Computed values

Formula  Space group  Functional  Remark  Electronic dielectric constant  Index of refraction  Birefringence Δn  Reflectivity below the band gap  Electronic polarizability αe [Å³ per formula unit]  max. polar LO freq. [1/cm]
BaAg2SiSe3S  Cm  r2SCAN and r2SCAN+rVV10  has imaginary modes  6.41  2.53  0.232  0.188  30.6  521